Calculated properties

La<sub>2</sub>YAuTe<sub>5</sub> (lanthanum yttrium gold telluride) (space group Cmc2<sub>1</sub>) | r2SCAN+rVV10 | calculated minimum direct band gap with spin-orbit coupling: 0.15 eV